Q: What does r2SCAN with semicore states give for an O atom (bonded to 2 In and 1 Zn at 1.95 to 2.07 Å) in amorphous phase of InGaZnO₄ (270 K/ps quench) (defect-free, melt-quenched sample 3) (remark: such values missed their lab check; a learned potential made the glass)?
A: The ¹⁷O quadrupolar coupling constant C_Q is -4.90 MHz.

Q: What does PBE0-D3(BJ)//ωB97X-D3(BJ) give for the gas-phase dissociative ionization e⁻ + Ta(NtBu)Br3 → Ta(NtBu)Br2⁺ + Br + 2 e⁻ (remark: not checked against measurements)?
A: The 0 K thermochemical threshold energy is 11.75 eV.